At the r²SCAN shifted to the HSE06 gap level, P1 Pt1 Si1 (Pbca) shows a RI (long-wavelength limit) of 4.34, an electronic dielectric constant of 18.8, a real part of the complex refractive index at 589 nm of 4.58, a birefringence in the long-wavelength limit of 0.410, a 589 nm birefringence of 0.405 and a direct absorption edge (α = 1 μm⁻¹) of 1.10 eV.
According to r²SCAN+rVV10 shifted to the HSE06 gap, C7H17NO7S (P-1) has a RI (long-wavelength limit) of 1.59, an electronic dielectric constant of 2.52, a real part of the complex refractive index at 589 nm of 1.60, a birefringence in the long-wavelength limit of 0.019, a 589 nm birefringence of 0.019 and a constringence of 80.
At the r²SCAN+rVV10 shifted to the HSE06 gap level, Pb2 S1 Se1 (R-3m) shows a RI (long-wavelength limit) of 3.90, an electronic dielectric constant of 15.2, a real part of the complex refractive index at 589 nm of 4.95, a birefringence in the long-wavelength limit of 0.001, a 589 nm birefringence of 0.043 and a direct absorption edge (α = 1 μm⁻¹) of 0.94 eV.
At the r²SCAN+U+rVV10 shifted to the HSE06 gap level, Br5 Cd1 K1 Mn1 (C2/c) shows a RI (long-wavelength limit) of 1.83, an electronic dielectric constant of 3.36, a real part of the complex refractive index at 589 nm of 1.88, a birefringence in the long-wavelength limit of 0.040, a 589 nm birefringence of 0.046 and a constringence of 24.
At the r²SCAN shifted to the HSE06 gap level, B3 Cs1 O7 Si1 (Pna21) shows a RI (long-wavelength limit) of 1.55, an electronic dielectric constant of 2.41, a real part of the complex refractive index at 589 nm of 1.56, a birefringence in the long-wavelength limit of 0.028, a 589 nm birefringence of 0.029 and a constringence of 82.
According to r²SCAN shifted to the HSE06 gap, Ag3CuS2 (I41/a) has a RI (long-wavelength limit) of 2.84, an electronic dielectric constant of 8.06, a real part of the complex refractive index at 589 nm of 3.32, a birefringence in the long-wavelength limit of 0.057, a 589 nm birefringence of 0.214 and a direct absorption edge (α = 1 μm⁻¹) of 2.13 eV.
According to r²SCAN shifted to the HSE06 gap+SOC, BiS2 (C2/m) has a RI (long-wavelength limit) of 3.63, an electronic dielectric constant of 13.2, a real part of the complex refractive index at 589 nm of 4.53, a birefringence in the long-wavelength limit of 0.579, a 589 nm birefringence of 1.216 and a direct absorption edge (α = 1 μm⁻¹) of 1.40 eV.
At the r²SCAN+rVV10 shifted to the HSE06 gap level, Bi1 O1 P1 Sr4 (I4mm) shows a RI (long-wavelength limit) of 2.68, an electronic dielectric constant of 7.17, a real part of the complex refractive index at 589 nm of 3.16, a birefringence in the long-wavelength limit of 0.067, a 589 nm birefringence of 0.190 and a direct absorption edge (α = 1 μm⁻¹) of 1.72 eV.